Computed values

| Compound | Symmetry | System | Functional | Remark | Result |
|---|---|---|---|---|---|
| clean (110) surface of molybdenum | - | Ru atom (in O2Ru; bonded to 2 O, and to 4 Mo of the surface) of reacted RuO4 (split into ORu (on Mo) and 3 × O (on Mo)), adsorption density 0.89 nm⁻² | r²SCAN+rVV10 | other products may be lower | minimum bond distance r_min(Ru–O) 2.13 angstrom; Ru-O bond length (max) 2.14 angstrom; shortest Ru(adsorbate)–Mo(surface) bond length 2.43 angstrom; longest adsorbate–surface Ru–Mo bond 2.69 angstrom; Δz above the uppermost heavy atom of the adsorbate-free surface 1.7 angstrom |
| cubic Al | Fm3̄m | substrate-free layer, 1.15 nm thick, parallel to the (111) plane, 5 layers of atoms, upper face decorated with ordered nitrogen adatoms at an areal density of 7.3 nm⁻² | PBEsol on rescaled r²SCAN geometries | - | DOS(E_F) normalised by the number of atoms in the conductor 0.418 states/(eV atom) |